[PBE0-D3(BJ)] gas-phase reaction TeH(NMe2) → TeH + NMe2: length of the Te-N bond to the dissociating ligand before dissociation = 2.016 Å, total WMBO to the leaving ligand = 0.92, relaxed bond stiffness (inverse compliance) of the bond being cleaved = 251 N/m, Σq_Bader over the atoms of the leaving ligand, reactant state = -0.41 e, vertical bond dissociation energy, electronic energy only = 197 kJ/mol